Relaxed structures from a DFT study of these cases:
- HfCl4 adsorbed on a full inhibitor layer of butanethiol (bound by BuSH → C4H9S* + ½ H2; 5.7 per nm²) on Ru(0001), with a quarter layer of O in hcp hollows (2×2)
- the reaction HfCl4 → HfCl3* + Cl* at a full inhibitor layer of butanethiol (bound by BuSH → C4H9S* + ½ H2; 5.7 per nm²) on Ru(0001), with a quarter layer of O in hcp hollows (2×2)
- the reaction [C4H9S]* + HfCl4 → Cl* + [C4H9S]HfCl3 at a full inhibitor layer of butanethiol (bound by BuSH → C4H9S* + ½ H2; 5.7 per nm²) on Ru(0001), with a quarter layer of O in hcp hollows (2×2)
- HfCl4 adsorbed on a full inhibitor layer of butanethiol (bound by BuSH → C4H9S* + ½ H2; 5.7 per nm²), less one molecule per cell, on Ru(0001), with a quarter layer of O in hcp hollows (2×2)
- the reaction HfCl4 → HfCl3* + Cl* at a full inhibitor layer of butanethiol (bound by BuSH → C4H9S* + ½ H2; 5.7 per nm²), less one molecule per cell, on Ru(0001), with a quarter layer of O in hcp hollows (2×2)
- the reaction [C4H9S]* + HfCl4 → Cl* + [C4H9S]HfCl3* at a full inhibitor layer of butanethiol (bound by BuSH → C4H9S* + ½ H2; 5.7 per nm²), less one molecule per cell, on Ru(0001), with a quarter layer of O in hcp hollows (2×2)

They can include metastable forms and reference structures, such as a clean host or a free molecule. Learned potentials proposed many of the starting structures, and made any amorphous part.

A slab (C40Cl4H90HfO7Ru112S10), relaxed in r2SCAN+rVV10 with the first 56 atoms held:
264
Lattice="14.2712 0 0 -7.1356 12.3592 0 0 0 32.5" pbc="T T F"
Ru 4.077 0.589 6
Ru 11.213 0.589 6
Ru -0.51 1.471 6
Ru 6.626 1.471 6
Ru 2.039 2.354 6
Ru 9.174 2.354 6
Ru 4.587 3.237 6
Ru 11.723 3.237 6
Ru 0 4.12 6
Ru 7.136 4.12 6
Ru 2.548 5.003 6
Ru 9.684 5.003 6
Ru -2.039 5.885 6
Ru 5.097 5.885 6
Ru 0.51 6.768 6
Ru 7.645 6.768 6
Ru -4.078 7.651 6
Ru 3.058 7.651 6
Ru -1.529 8.534 6
Ru 5.607 8.534 6
Ru 1.019 9.417 6
Ru 8.155 9.417 6
Ru -3.568 10.299 6
Ru 3.568 10.299 6
Ru -1.019 11.182 6
Ru 6.116 11.182 6
Ru -5.606 12.065 6
Ru 1.529 12.065 6
Ru 5.606 0.294 8.126
Ru 12.742 0.294 8.126
Ru 1.019 1.177 8.126
Ru 8.155 1.177 8.126
Ru 3.568 2.06 8.126
Ru 10.703 2.06 8.126
Ru -1.019 2.943 8.126
Ru 6.116 2.943 8.126
Ru 1.529 3.826 8.126
Ru 8.665 3.826 8.126
Ru 4.078 4.708 8.126
Ru 11.213 4.708 8.126
Ru -0.51 5.591 8.126
Ru 6.626 5.591 8.126
Ru 2.039 6.474 8.126
Ru 9.174 6.474 8.126
Ru -2.549 7.357 8.126
Ru 4.587 7.357 8.126
Ru 0 8.239 8.126
Ru 7.136 8.239 8.126
Ru -4.587 9.122 8.126
Ru 2.548 9.122 8.126
Ru -2.039 10.005 8.126
Ru 5.097 10.005 8.126
Ru 0.51 10.888 8.126
Ru 7.645 10.888 8.126
Ru -4.077 11.771 8.126
Ru 3.058 11.771 8.126
Ru 4.096 0.586 10.226
Ru 11.226 0.602 10.238
Ru 6.655 1.45 10.243
Ru 9.165 2.334 10.235
Ru 4.561 3.231 10.247
Ru 11.739 3.223 10.223
Ru -0.009 4.134 10.233
Ru 7.16 4.141 10.228
Ru 9.669 5.033 10.242
Ru -2.024 5.916 10.218
Ru 5.105 5.87 10.245
Ru -1.497 8.519 10.239
Ru -3.587 10.319 10.237
Ru -0.996 11.209 10.223
Ru 6.118 11.186 10.234
Ru 1.513 12.098 10.25
Ru -0.53 1.486 10.263
Ru 2.055 2.365 10.285
Ru 2.553 4.99 10.256
Ru 7.666 6.746 10.254
Ru 0.501 6.799 10.252
Ru -4.094 7.634 10.25
Ru 3.063 7.665 10.261
Ru 5.595 8.538 10.263
Ru 1.004 9.404 10.255
Ru 8.155 9.431 10.255
Ru 3.585 10.284 10.253
Ru -5.593 12.053 10.286
Ru 5.688 0.225 12.325
Ru 0.995 1.196 12.327
Ru 10.775 2.074 12.295
Ru 6.152 2.91 12.281
Ru 8.628 3.876 12.309
Ru 4.047 4.658 12.304
Ru 11.206 4.714 12.263
Ru 6.726 5.499 12.347
Ru -0.597 5.698 12.312
Ru 1.999 6.498 12.315
Ru -2.484 7.323 12.31
Ru 7.176 8.187 12.313
Ru -4.575 9.175 12.323
Ru 5.053 9.931 12.347
Ru -2.013 9.984 12.265
Ru 0.457 10.971 12.315
Ru 3.027 11.809 12.292
Ru 12.686 0.356 12.383
Ru 3.554 2.126 12.416
Ru -1.09 2.876 12.379
Ru 1.62 3.83 12.389
Ru 4.585 7.397 12.374
Ru 2.629 9.151 12.369
Ru 7.724 10.874 12.403
Ru -4.106 11.701 12.372
Ru 9.144 6.358 12.745
Ru 8.1 1.088 12.778
Ru -0.107 8.19 12.759
O -0.073 4.206 13.421
O 4.146 0.532 13.492
O 9.323 2.505 13.54
O 5.104 5.798 13.465
O 1.104 9.588 13.543
O 6.077 11.135 13.478
O -3.949 7.771 13.552
S -0.477 1.463 14.229
S 4.128 8.812 14.226
S 7.526 7.115 14.336
S -5.095 10.741 14.263
S 6.532 2.004 14.377
S 2.659 3.089 14.384
S 10.329 4.973 14.383
S 0.912 6.71 14.354
S -1.636 9.181 14.411
S 2.165 12.1 14.431
H 3.43 5.285 15.056
H -1.136 11.414 15.149
H 10.233 1.805 15.316
H -0.376 3.59 15.342
H 4.689 4.065 15.262
H 1.912 0.507 15.401
H 11.369 0.461 15.384
H 7.161 4.113 15.38
C 3.629 4.274 15.413
H -1.864 5.633 15.378
H 4.878 10.751 15.419
H 8.454 2.928 15.547
H -3.015 6.965 15.457
H 6.043 9.432 15.521
H 0.2 10.335 15.523
C -0.886 10.424 15.543
C 10.331 0.749 15.573
C 7.376 3.069 15.629
C -2.906 5.889 15.597
H 1.498 8.726 15.573
C 4.986 9.686 15.624
H -3.666 12.064 15.631
C -0.751 2.616 15.661
C -4.75 11.917 15.653
H 12.434 2.673 15.777
C 1.55 7.659 15.795
H 9.403 7.724 15.764
C 8.324 7.871 15.819
H 8.135 8.943 15.757
H 2.601 7.381 15.887
H 1.024 2.108 16.725
H -0.305 7.454 16.845
C -0.052 2.146 16.918
C 3.226 4.132 16.868
H -2.541 10.21 16.914
C -1.445 10.23 16.946
C 9.926 0.48 17.013
C 6.846 2.669 16.995
H 5.767 2.857 17.048
H 2.144 4.284 16.962
H 11.056 4.335 17.044
C 10.942 5.424 16.982
H 7.82 6.166 17.013
C 0.757 7.262 17.026
H 6.611 7.425 17.037
C 4.407 9.293 16.964
H 3.341 9.542 16.989
H -6.328 11.258 16.955
C -5.232 11.331 16.964
H 6.962 1.588 17.118
H 9.873 5.617 17.123
C 7.694 7.252 17.054
H 4.476 8.208 17.102
H -4.855 10.307 17.067
H 8.876 0.756 17.156
H -0.364 1.129 17.187
H 3.43 3.115 17.227
H 0.845 6.178 17.175
H 2.856 11.766 17.229
H 3.799 6.15 17.31
H -1.136 9.256 17.338
H -1.433 12.281 17.571
H 5.035 4.974 17.694
C 3.955 5.153 17.737
H 11.846 0.989 17.831
H 10.721 2.325 17.758
H -0.005 4.111 17.778
H 0.102 11.468 17.787
C -0.982 11.335 17.891
C 10.796 1.257 17.992
H 7.445 4.461 18.022
H -1.476 5.862 17.968
H -2.642 7.163 18.048
H 5.085 11.076 17.964
H 2.014 0.816 18.073
C -0.332 3.107 18.072
H 8.622 3.171 18.101
C 7.547 3.379 18.145
C -2.539 6.072 18.11
H 1.136 9.065 18.144
H 6.182 9.718 18.101
C 5.122 9.991 18.117
H -1.413 3.178 18.226
C -4.778 12.143 18.173
H -3.684 12.188 18.185
C 1.217 7.98 18.29
H 9.356 7.622 18.372
C 8.274 7.793 18.357
H 8.143 8.878 18.388
H 2.281 7.776 18.454
C 3.472 5.14 19.178
H 2.397 5.329 19.235
H 1.433 2.702 19.272
C -1.327 11.054 19.347
C 10.422 1.023 19.448
C 0.345 2.708 19.376
H -0.633 7.831 19.415
C 6.98 2.963 19.494
C -2.979 5.578 19.481
C 0.42 7.563 19.519
C 4.513 9.635 19.466
H 3.463 9.936 19.513
H -2.393 10.85 19.471
H -6.385 11.488 19.471
C -5.293 11.554 19.479
H 9.387 1.314 19.639
H 7.043 1.879 19.628
H 5.924 3.236 19.567
H 3.652 4.158 19.629
H 11.412 4.493 19.559
H 7.799 6.085 19.614
C 7.625 7.164 19.582
H 6.542 7.317 19.57
H 4.548 8.556 19.638
H -4.906 10.543 19.634
H 0.039 1.705 19.688
H 10.238 5.803 19.664
H 0.465 6.48 19.668
H -0.781 10.182 19.715
H 3.388 12.327 19.713
H 3.979 5.896 19.783
H -1.075 11.9 19.991
H 11.061 1.598 20.123
H 0.093 3.402 20.181
H 7.506 3.438 20.325
H -2.395 6.035 20.283
H 5.041 10.121 20.289
H -5.001 12.159 20.339
H 0.802 8.038 20.426
H 8.011 7.591 20.51
Cl 3.869 1.929 21.463
Cl 1.835 5.026 22.349
Cl 5.626 5.216 22.26
Hf 3.801 3.878 22.697
Cl 3.884 3.295 24.918

A slab (C40Cl4H90HfO7Ru112S10), relaxed in r2SCAN+rVV10 with the first 56 atoms held:
264
Lattice="14.2712 0 0 -7.1356 12.3592 0 0 0 32.5" pbc="T T F"
Ru 4.077 0.589 6
Ru 11.213 0.589 6
Ru -0.51 1.471 6
Ru 6.626 1.471 6
Ru 2.039 2.354 6
Ru 9.174 2.354 6
Ru 4.587 3.237 6
Ru 11.723 3.237 6
Ru 0 4.12 6
Ru 7.136 4.12 6
Ru 2.548 5.003 6
Ru 9.684 5.003 6
Ru -2.039 5.885 6
Ru 5.097 5.885 6
Ru 0.51 6.768 6
Ru 7.645 6.768 6
Ru -4.078 7.651 6
Ru 3.058 7.651 6
Ru -1.529 8.534 6
Ru 5.607 8.534 6
Ru 1.019 9.417 6
Ru 8.155 9.417 6
Ru -3.568 10.299 6
Ru 3.568 10.299 6
Ru -1.019 11.182 6
Ru 6.116 11.182 6
Ru -5.606 12.065 6
Ru 1.529 12.065 6
Ru 5.606 0.294 8.126
Ru 12.742 0.294 8.126
Ru 1.019 1.177 8.126
Ru 8.155 1.177 8.126
Ru 3.568 2.06 8.126
Ru 10.703 2.06 8.126
Ru -1.019 2.943 8.126
Ru 6.116 2.943 8.126
Ru 1.529 3.826 8.126
Ru 8.665 3.826 8.126
Ru 4.078 4.708 8.126
Ru 11.213 4.708 8.126
Ru -0.51 5.591 8.126
Ru 6.626 5.591 8.126
Ru 2.039 6.474 8.126
Ru 9.174 6.474 8.126
Ru -2.549 7.357 8.126
Ru 4.587 7.357 8.126
Ru 0 8.239 8.126
Ru 7.136 8.239 8.126
Ru -4.587 9.122 8.126
Ru 2.548 9.122 8.126
Ru -2.039 10.005 8.126
Ru 5.097 10.005 8.126
Ru 0.51 10.888 8.126
Ru 7.645 10.888 8.126
Ru -4.077 11.771 8.126
Ru 3.058 11.771 8.126
Ru 4.096 0.586 10.226
Ru 11.226 0.602 10.238
Ru 6.655 1.45 10.244
Ru 9.165 2.335 10.235
Ru 4.561 3.231 10.247
Ru 11.739 3.222 10.223
Ru -0.009 4.134 10.234
Ru 7.16 4.141 10.228
Ru 9.669 5.034 10.242
Ru -2.023 5.916 10.219
Ru 5.104 5.871 10.245
Ru -1.498 8.519 10.239
Ru -3.588 10.319 10.237
Ru -0.996 11.209 10.223
Ru 6.119 11.185 10.234
Ru 1.514 12.098 10.25
Ru -0.53 1.485 10.263
Ru 2.054 2.364 10.285
Ru 2.553 4.99 10.256
Ru 7.666 6.746 10.253
Ru 0.501 6.799 10.251
Ru -4.094 7.634 10.251
Ru 3.062 7.665 10.261
Ru 5.594 8.538 10.263
Ru 1.004 9.405 10.255
Ru 8.155 9.431 10.256
Ru 3.585 10.283 10.254
Ru -5.593 12.052 10.287
Ru 5.687 0.226 12.325
Ru 0.995 1.196 12.328
Ru 10.774 2.074 12.294
Ru 6.152 2.911 12.282
Ru 8.629 3.877 12.306
Ru 4.047 4.658 12.303
Ru 11.207 4.714 12.262
Ru 6.725 5.499 12.346
Ru -0.597 5.699 12.312
Ru 1.999 6.498 12.313
Ru -2.484 7.324 12.31
Ru 7.177 8.187 12.311
Ru -4.575 9.173 12.321
Ru 5.054 9.93 12.348
Ru -2.014 9.984 12.265
Ru 0.456 10.973 12.316
Ru 3.027 11.809 12.292
Ru 12.686 0.356 12.385
Ru 3.554 2.126 12.417
Ru -1.09 2.876 12.378
Ru 1.62 3.829 12.389
Ru 4.585 7.397 12.374
Ru 2.628 9.15 12.371
Ru 7.725 10.874 12.405
Ru -4.107 11.7 12.374
Ru 9.145 6.358 12.748
Ru 8.099 1.088 12.777
Ru -0.107 8.191 12.759
O -0.073 4.205 13.42
O 4.145 0.532 13.494
O 9.323 2.505 13.54
O 5.102 5.798 13.466
O 1.102 9.589 13.543
O 6.077 11.134 13.479
O -3.949 7.773 13.555
S -0.481 1.463 14.228
S 4.126 8.812 14.225
S 7.527 7.113 14.332
S -5.094 10.743 14.266
S 6.532 2.005 14.378
S 2.656 3.087 14.385
S 10.33 4.973 14.382
S 0.911 6.708 14.351
S -1.635 9.179 14.409
S 2.162 12.1 14.431
H 3.425 5.285 15.055
H -1.121 11.411 15.145
H 10.228 1.806 15.317
H -0.387 3.592 15.337
H 4.684 4.066 15.267
H 1.894 0.511 15.398
H 11.363 0.461 15.391
H 7.159 4.114 15.379
C 3.623 4.275 15.414
H -1.868 5.631 15.388
H 4.874 10.754 15.417
H -3.015 6.967 15.454
H 6.033 9.431 15.531
H 0.199 10.319 15.539
C -0.886 10.419 15.546
C 10.324 0.75 15.575
H 8.452 2.931 15.551
C 7.375 3.071 15.631
C -2.91 5.891 15.599
H 1.501 8.723 15.569
C 4.976 9.689 15.626
H -3.682 12.075 15.642
C -0.763 2.618 15.656
C -4.765 11.924 15.656
H 12.421 2.675 15.767
C 1.544 7.656 15.794
H 9.394 7.708 15.774
C 8.316 7.866 15.82
H 8.14 8.94 15.755
H 2.593 7.372 15.894
H 1.007 2.111 16.729
H -0.32 7.464 16.831
C -0.07 2.151 16.917
C 3.214 4.133 16.868
H -2.561 10.226 16.896
C -1.465 10.235 16.942
H -6.351 11.263 16.946
C 9.914 0.484 17.014
C 6.841 2.674 16.995
H 5.762 2.864 17.045
H 2.131 4.281 16.956
H 11.036 4.34 17.045
C 10.925 5.43 16.981
H 7.788 6.167 17.008
C 0.74 7.266 17.02
C 7.668 7.254 17.048
H 6.586 7.432 17.017
C 4.385 9.302 16.962
H 3.321 9.555 16.978
C -5.255 11.336 16.963
H 6.954 1.593 17.12
H 9.855 5.625 17.11
H 4.448 8.217 17.103
H -4.878 10.312 17.065
H 8.863 0.759 17.153
H -0.383 1.135 17.187
H 3.419 3.116 17.228
H 0.821 6.183 17.172
H 2.845 11.77 17.233
H 3.772 6.154 17.32
H -1.172 9.258 17.34
H -1.449 12.285 17.57
H 5.016 4.986 17.7
C 3.934 5.157 17.742
H 11.831 0.999 17.837
H 10.702 2.332 17.761
H -0.023 4.117 17.775
H 0.08 11.465 17.797
C -1.005 11.337 17.892
C 10.78 1.264 17.996
H 7.441 4.466 18.023
H -1.502 5.87 17.986
H 5.062 11.083 17.968
H 1.984 0.817 18.08
C -0.354 3.113 18.069
H 8.615 3.172 18.107
C 7.54 3.384 18.147
C -2.567 6.076 18.118
H -2.674 7.167 18.059
H 1.113 9.07 18.139
H 6.151 9.719 18.118
C 5.092 9.997 18.122
H -1.435 3.187 18.217
C -4.81 12.144 18.178
H -3.716 12.188 18.197
C 1.195 7.985 18.286
H 9.316 7.616 18.388
C 8.234 7.792 18.357
H 8.108 8.878 18.387
H 2.259 7.782 18.453
C 3.448 5.133 19.182
H 2.371 5.31 19.237
H 1.405 2.705 19.278
C -1.361 11.054 19.346
C 0.316 2.714 19.376
H -0.659 7.831 19.405
C 10.405 1.028 19.451
C 6.968 2.971 19.495
C -3.02 5.574 19.482
H 6.484 7.327 19.548
C 0.396 7.568 19.514
C 4.466 9.646 19.465
H 3.418 9.954 19.5
H -2.428 10.847 19.46
H -6.425 11.483 19.463
C -5.333 11.549 19.479
H 9.366 1.31 19.639
H 7.029 1.887 19.632
H 5.913 3.247 19.565
H 3.637 4.15 19.628
H 11.372 4.489 19.556
H 7.732 6.087 19.607
C 7.566 7.166 19.574
H 4.492 8.566 19.637
H -4.946 10.538 19.632
H 0.006 1.713 19.688
H 10.195 5.796 19.656
H 0.445 6.486 19.666
H -0.817 10.183 19.717
H 3.38 12.334 19.718
H 3.945 5.89 19.792
H -1.118 11.9 19.992
H 11.036 1.611 20.126
H 0.062 3.409 20.179
H 7.493 3.446 20.327
H -2.444 6.028 20.292
H 4.988 10.128 20.294
H -5.048 12.151 20.343
H 0.772 8.047 20.42
H 7.943 7.59 20.508
Cl 3.842 1.915 21.443
Cl 1.8 5.005 22.342
Cl 5.59 5.202 22.272
Hf 3.767 3.857 22.689
Cl 3.839 3.258 24.906

A slab (C40H90O7Ru112S10), relaxed in r2SCAN+rVV10 with the first 56 atoms held:
259
Lattice="14.2712 0 0 -7.1356 12.3592 0 0 0 27.5" pbc="T T F"
Ru 4.077 0.589 6
Ru 11.213 0.589 6
Ru -0.51 1.471 6
Ru 6.626 1.471 6
Ru 2.039 2.354 6
Ru 9.174 2.354 6
Ru 4.587 3.237 6
Ru 11.723 3.237 6
Ru 0 4.12 6
Ru 7.136 4.12 6
Ru 2.548 5.003 6
Ru 9.684 5.003 6
Ru -2.039 5.885 6
Ru 5.097 5.885 6
Ru 0.51 6.768 6
Ru 7.645 6.768 6
Ru -4.078 7.651 6
Ru 3.058 7.651 6
Ru -1.529 8.534 6
Ru 5.607 8.534 6
Ru 1.019 9.417 6
Ru 8.155 9.417 6
Ru -3.568 10.299 6
Ru 3.568 10.299 6
Ru -1.019 11.182 6
Ru 6.116 11.182 6
Ru -5.606 12.065 6
Ru 1.529 12.065 6
Ru 5.606 0.294 8.126
Ru 12.742 0.294 8.126
Ru 1.019 1.177 8.126
Ru 8.155 1.177 8.126
Ru 3.568 2.06 8.126
Ru 10.703 2.06 8.126
Ru -1.019 2.943 8.126
Ru 6.116 2.943 8.126
Ru 1.529 3.826 8.126
Ru 8.665 3.826 8.126
Ru 4.078 4.708 8.126
Ru 11.213 4.708 8.126
Ru -0.51 5.591 8.126
Ru 6.626 5.591 8.126
Ru 2.039 6.474 8.126
Ru 9.174 6.474 8.126
Ru -2.549 7.357 8.126
Ru 4.587 7.357 8.126
Ru 0 8.239 8.126
Ru 7.136 8.239 8.126
Ru -4.587 9.122 8.126
Ru 2.548 9.122 8.126
Ru -2.039 10.005 8.126
Ru 5.097 10.005 8.126
Ru 0.51 10.888 8.126
Ru 7.645 10.888 8.126
Ru -4.077 11.771 8.126
Ru 3.058 11.771 8.126
Ru 4.091 0.586 10.231
Ru 11.221 0.611 10.23
Ru 6.655 1.448 10.243
Ru 9.164 2.334 10.233
Ru 11.739 3.224 10.23
Ru -0.015 4.127 10.239
Ru 7.155 4.142 10.23
Ru 9.671 5.035 10.247
Ru -2.026 5.913 10.22
Ru 5.114 5.876 10.235
Ru -4.094 7.636 10.243
Ru -1.499 8.517 10.236
Ru -3.587 10.32 10.232
Ru -0.996 11.209 10.219
Ru 6.122 11.189 10.232
Ru 1.517 12.098 10.248
Ru -0.527 1.495 10.265
Ru 2.042 2.358 10.275
Ru 4.564 3.245 10.252
Ru 2.562 4.995 10.271
Ru 7.671 6.745 10.255
Ru 0.501 6.798 10.255
Ru 3.062 7.659 10.264
Ru 5.598 8.542 10.262
Ru 1.006 9.404 10.252
Ru 8.149 9.432 10.254
Ru 3.586 10.28 10.254
Ru -5.595 12.046 10.284
Ru 5.696 0.22 12.326
Ru 12.678 0.34 12.333
Ru 0.983 1.189 12.334
Ru 10.786 2.063 12.306
Ru 6.158 2.901 12.284
Ru 8.63 3.87 12.31
Ru 11.207 4.71 12.272
Ru 6.729 5.499 12.343
Ru -0.604 5.706 12.314
Ru 1.991 6.51 12.325
Ru -2.495 7.324 12.31
Ru 7.18 8.181 12.316
Ru -4.577 9.161 12.301
Ru -2.017 9.982 12.256
Ru 0.459 10.968 12.31
Ru 3.037 11.806 12.286
Ru 3.571 2.093 12.361
Ru -1.093 2.857 12.425
Ru 1.597 3.839 12.374
Ru 4.031 4.628 12.355
Ru 4.592 7.391 12.364
Ru 2.634 9.147 12.372
Ru 5.061 9.93 12.35
Ru 7.732 10.87 12.419
Ru -4.108 11.69 12.374
Ru 8.103 1.092 12.772
Ru 9.146 6.356 12.764
Ru -0.113 8.191 12.756
O -0.077 4.216 13.425
O 4.133 0.543 13.479
O 9.328 2.504 13.547
O 5.127 5.814 13.459
O 1.101 9.587 13.536
O 6.076 11.167 13.477
O -3.956 7.784 13.564
S 3.014 3.533 14.246
S 4.126 8.806 14.226
S -0.359 1.521 14.283
S -5.078 10.794 14.291
S 6.536 1.989 14.386
S 10.335 4.964 14.4
S 0.901 6.737 14.376
S 7.539 7.131 14.353
S -1.642 9.177 14.393
S 2.145 12.076 14.399
H -1.079 11.422 15.072
H 1.969 0.681 15.172
H 3.487 5.693 15.198
H 7.153 4.13 15.331
H 4.875 10.793 15.337
H 10.167 1.777 15.355
H -0.01 3.657 15.362
H -1.875 5.603 15.434
H -2.982 6.974 15.396
H 1.515 8.797 15.491
C -0.943 10.441 15.536
H 11.241 0.401 15.599
C 10.196 0.722 15.635
H 4.73 4.513 15.598
C 3.652 4.68 15.565
C -2.913 5.905 15.604
H 6.005 9.46 15.554
C 4.95 9.74 15.605
C -4.818 12.094 15.581
C 0.05 2.625 15.711
H 8.377 2.915 15.695
C 7.302 3.096 15.658
H 8.168 9.023 15.688
H 0.13 10.286 15.659
H -3.732 12.159 15.692
C 1.494 7.749 15.793
H 9.397 7.772 15.791
C 8.322 7.951 15.81
H 1.092 2.411 15.953
H 2.52 7.432 15.978
H 12.374 2.558 16.615
H -0.431 7.71 16.731
H -2.777 10.301 16.661
H -6.587 11.623 16.703
H 5.521 2.85 16.845
H 1.892 4.565 16.776
H 8.477 0.667 16.903
C -0.857 2.368 16.898
C 2.972 4.42 16.89
C 4.319 9.444 16.945
H 3.248 9.666 16.899
C -1.698 10.344 16.855
C -5.504 11.7 16.871
C 9.551 0.468 16.987
C 6.609 2.799 16.981
C 10.881 5.561 17.009
C 0.609 7.499 17
H 6.558 7.54 16.964
H 9.795 5.694 17.066
H 7.816 6.341 17.128
C 7.644 7.419 17.057
H 13.47 1.313 17.196
H 3.118 3.375 17.191
H 11.063 4.498 17.212
H 4.408 8.378 17.186
H -5.162 10.703 17.173
H 2.502 11.766 17.249
H 5.344 0.074 17.321
H 6.815 1.766 17.275
H 0.643 6.434 17.263
H -1.447 9.405 17.358
H 1.553 1.317 17.718
H 3.341 6.386 17.674
H 10.06 2.379 17.817
H -0.618 4.306 17.793
H 6.759 4.762 17.833
H -2.884 7.47 17.849
H 4.89 11.336 17.789
C -1.398 11.519 17.779
H -0.313 11.66 17.851
C 1.911 0.325 18.003
C 3.495 5.348 17.984
H -1.641 6.259 18.045
H 0.959 9.399 17.951
H 2.993 0.422 18.139
C 10.138 1.322 18.101
C -0.461 3.259 18.076
C 7.009 3.735 18.115
H 4.577 5.221 18.086
C -2.723 6.41 18.084
H 6.027 10.044 18.11
C 4.959 10.274 18.054
H 11.207 1.112 18.196
C 1.023 8.334 18.209
H 0.614 3.157 18.258
H 8.097 3.712 18.253
C 8.121 8.095 18.337
H 7.931 9.171 18.273
H 9.207 7.988 18.426
H 2.076 8.142 18.437
H -3.044 11.075 19.122
H 11.98 3.07 19.229
H 1.73 5.269 19.235
C -1.982 11.327 19.173
H -6.962 12.152 19.183
H 5.221 3.389 19.288
C 2.807 5.108 19.321
H -0.873 8.277 19.269
C -5.88 12.256 19.309
C 9.446 1.091 19.437
H 8.372 1.27 19.351
C -1.215 2.946 19.36
C 6.306 3.379 19.419
C 0.18 8.052 19.447
C 4.302 10.034 19.406
H 3.238 10.281 19.371
C -3.231 6.101 19.485
H 6.345 7.646 19.491
H 9.961 6.248 19.556
C 7.429 7.523 19.567
H -5.496 11.288 19.642
H -1.04 1.914 19.674
H 2.958 4.081 19.663
H 7.627 6.452 19.664
H 0.243 6.999 19.733
H 4.381 8.983 19.699
H -1.477 10.513 19.698
H 9.581 0.062 19.775
H 6.581 2.378 19.757
H 11.247 5.065 19.756
H -1.883 12.229 19.781
H 1.432 0.62 20.108
H 3.186 5.778 20.096
H 9.835 1.752 20.215
H -0.899 3.601 20.175
H 6.553 4.08 20.219
H -2.757 6.74 20.234
H 4.762 10.635 20.192
H 0.512 8.649 20.299
H 7.759 8.01 20.486
